We ran LAK on r2SCAN geometries on an In atom (bonded to 5 O; to 6 O without the defect; 2.26 Å from the defect) at an O vacancy (charge 0; the missing O was bonded to 3 In; nearest metals In at 1.6 Å, In at 1.8 Å, In at 2.3 Å, Ga at 3.6 Å and In at 3.8 Å) in amorphous In-Ga oxide (In:Ga = 3:1) (remark: such values missed their lab check, which had only other elements; a learned potential made the glass) and found that its ¹¹⁵In NQCC (C_Q) is 196 MHz.
When an In atom (bonded to 5 O at 2.12 to 2.22 Å) in amorphous indium-zinc oxide (2:1 In:Zn) (defect-free, melt-quenched sample 4) is calculated with LAK on r2SCAN geometries (remark: such values missed their lab check, which had only other elements; a learned potential made the glass), the ¹¹⁵In NQCC (C_Q) is 244 MHz.
When an In atom (bonded to 6 O; 3.38 Å from the defect) (the lower in coupling of 2 such) at an O vacancy (charge 0; the missing O was bonded to 2 In and 1 Ga; nearest metals In at 1.7 Å, Ga at 1.9 Å, In at 2.4 Å, In at 3.4 Å and In at 3.4 Å) in amorphous indium-gallium oxide (2:1 In:Ga) is calculated with HSE06 on r2SCAN geometries (remark: such values missed their lab check, which had only other elements; a learned potential made the glass; it may ionize in a larger cell), the ¹¹⁵In NQCC (C_Q) is -60 MHz.
We ran HSE06 on r2SCAN geometries on an In atom (bonded to 5 O; 3.42 Å from the defect) at an O vacancy (charge +2; the missing O was bonded to 3 In and 1 Zn; nearest metals Zn at 2.1 Å, In at 2.4 Å, In at 2.5 Å, In at 2.6 Å and In at 3.1 Å) in amorphous indium-zinc oxide (5:1 In:Zn) (remark: such values missed their lab check, which had only other elements; a learned potential made the glass) and found that its ¹¹⁵In NQCC (C_Q) is 296 MHz.
When an In atom (bonded to 5 O at 2.03 to 2.28 Å) in a-In–Ga–Zn–O with cation ratio In:Ga:Zn = 3:2:1 (defect-free, melt-quenched sample 8) is calculated with r2SCAN with semicore states (remark: such values missed their lab check, which had only other elements; a learned potential made the glass), the ¹¹⁵In NQCC (C_Q) is 272 MHz.
We ran HSE06 on r2SCAN geometries on an In atom (bonded to 5 O; to 4 O without the defect; 3.63 Å from the defect) at an O vacancy (charge +2; the missing O was bonded to 2 In and 1 Zn; nearest metals In at 2.2 Å, In at 2.3 Å, Zn at 2.5 Å, Zn at 2.9 Å and Ga at 3.5 Å) in amorphous In-Ga-Zn oxide (In:Ga:Zn = 2:1:2) (remark: such values missed their lab check, which had only other elements; a learned potential made the glass) and found that its ¹¹⁵In NQCC (C_Q) is 254 MHz.
When an In atom (bonded to 6 O; 3.82 Å from the defect) at an O vacancy (charge 0; the missing O was bonded to 1 In and 2 Ga; nearest metals In at 1.7 Å, Ga at 1.8 Å, Ga at 2.8 Å, Ga at 3.1 Å and In at 3.3 Å) in amorphous indium-gallium oxide (1:2 In:Ga) is calculated with LAK on r2SCAN geometries (remark: such values missed their lab check, which had only other elements; a learned potential made the glass; includes a lasting rearrangement of the glass), the ¹¹⁵In NQCC (C_Q) is -300 MHz.
We ran LAK on r2SCAN geometries on an In atom (bonded to 6 O; 3.92 Å from the defect) at an O vacancy (charge 0; the missing O was bonded to 3 In and 1 Zn; nearest metals In at 1.8 Å, In at 2.1 Å, Zn at 2.4 Å, In at 2.4 Å and Ga at 2.9 Å) in a-In–Ga–Zn–O with cation ratio In:Ga:Zn = 3:1:1 (remark: such values missed their lab check, which had only other elements; a learned potential made the glass) and found that its ¹¹⁵In NQCC (C_Q) is 109 MHz.
When an In atom (bonded to 6 O; 3.15 Å from the defect) (the lower in coupling of 2 such) at interstitial H (charge -1; as a hydroxyl; nearest metals Zn at 2.5 Å, In at 2.7 Å, Zn at 2.7 Å, Zn at 2.8 Å and In at 3.1 Å) in amorphous In-Ga-Zn oxide (In:Ga:Zn = 2:1:3) is calculated with HSE06 on r2SCAN geometries (remark: such values missed their lab check, which had only other elements; a learned potential made the glass; metals trap two of the electrons, and in HSE06 such forms are almost never as stable as charge +1; includes a lasting rearrangement of the glass), the ¹¹⁵In NQCC (C_Q) is 132 MHz.
When an In atom (bonded to 4 O; to 5 O without the defect; 3.70 Å from the defect) at an O vacancy (charge 0; the missing O was bonded to 1 In and 2 Ga; nearest metals In at 1.3 Å, Ga at 1.6 Å, In at 3.5 Å, Ga at 3.5 Å and Ga at 3.5 Å) in amorphous indium-gallium oxide (1:1 In:Ga) is calculated with HSE06 on r2SCAN geometries (remark: such values missed their lab check, which had only other elements; a learned potential made the glass; includes a lasting rearrangement of the glass), the ¹¹⁵In NQCC (C_Q) is 278 MHz.
We ran LAK on r2SCAN geometries on an In atom (bonded to 5 O and 1 H; to 5 O without the defect; 2.17 Å from the defect) at an O vacancy with one H 3.0 Å away (charge -1; as H on metal; the missing O was bonded to 3 Ga; the metals nearest to the vacant site are Ga at 1.4 Å, Ga at 1.7 Å, Ga at 2.2 Å, Ga at 3.5 Å and Ga at 3.5 Å) in amorphous indium-gallium oxide (1:5 In:Ga) (remark: such values missed their lab check, which had only other elements; a learned potential made the glass; metals trap two of the electrons, and in HSE06 such forms are almost never as stable as charge +1; includes a lasting rearrangement of the glass) and found that its ¹¹⁵In NQCC (C_Q) is 217 MHz.
We ran r2SCAN on an In atom (bonded to 6 O; 2.87 Å from the defect) at interstitial H (charge +1; as a hydroxyl; nearest metals Ga at 2.5 Å, In at 2.6 Å, Ga at 2.7 Å, In at 2.9 Å and Ga at 2.9 Å) in a-In–Ga–Zn–O with cation ratio In:Ga:Zn = 2:3:1 (remark: such values missed their lab check, which had only other elements; a learned potential made the glass) and found that its ¹¹⁵In NQCC (C_Q) is 168 MHz and its quadrupolar asymmetry parameter ηQ is 0.42.
When an In atom (bonded to 5 O at 2.06 to 2.24 Å) in amorphous indium-zinc oxide (1:1 In:Zn) (defect-free, melt-quenched sample 5) is calculated with LAK on r2SCAN geometries (remark: such values missed their lab check, which had only other elements; a learned potential made the glass), the ¹¹⁵In NQCC (C_Q) is -139 MHz.
When an In atom (neighbours O at 2.18, 2.23, 2.24, 2.25 and 2.30 Å; H at 1.77 Å; nearest metal Zn at 2.96 Å; 1.77 Å from the defect) at interstitial H (charge -1; as H on metal; nearest metals In at 1.8 Å, In at 1.9 Å, In at 2.8 Å, Ga at 3.1 Å and In at 3.5 Å) in a-In–Ga–Zn–O with cation ratio In:Ga:Zn = 5:1:6 is calculated with r2SCAN (remark: such values missed their lab check, which had only other elements; a learned potential made the glass; usually not the lowest form at this charge; includes a lasting rearrangement of the glass), the ¹¹⁵In NQCC (C_Q) is -229 MHz and the quadrupolar asymmetry parameter ηQ is 0.43.
We ran r2SCAN on an In atom (bonded to 6 O; 3.79 Å from the defect) at an O vacancy holding two H (charge 0; as two H on metals; the missing O was bonded to 3 In and 1 Ga; nearest metals Ga at 1.8 Å, In at 2.3 Å, In at 2.4 Å, In at 2.5 Å and In at 3.6 Å) in a-In–Ga–Zn–O with cation ratio In:Ga:Zn = 10:1:1 (remark: such values missed their lab check, which had only other elements; a learned potential made the glass; includes a lasting rearrangement of the glass) and found that its ¹¹⁵In NQCC (C_Q) is 233 MHz and its quadrupolar asymmetry parameter ηQ is 0.74.
When an In atom (bonded to 6 O; 3.70 Å from the defect) at interstitial H (charge +1; as a hydroxyl; nearest metals In at 2.5 Å, In at 2.5 Å, In at 2.6 Å, In at 2.7 Å and In at 3.5 Å) in amorphous indium-zinc oxide (1:2 In:Zn) is calculated with r2SCAN (remark: such values missed their lab check, which had only other elements; a learned potential made the glass; includes a lasting rearrangement of the glass), the ¹¹⁵In NQCC (C_Q) is 176 MHz and the quadrupolar asymmetry parameter ηQ is 0.69.
When an In atom (bonded to 6 O; 3.77 Å from the defect) at interstitial H (charge +1; as a hydroxyl; nearest metals In at 2.5 Å, In at 2.6 Å, In at 2.7 Å, In at 2.8 Å and In at 3.0 Å) in amorphous In2O3 is calculated with LAK on r2SCAN geometries (remark: such values missed their lab check, which had only other elements; a learned potential made the glass), the ¹¹⁵In NQCC (C_Q) is 137 MHz.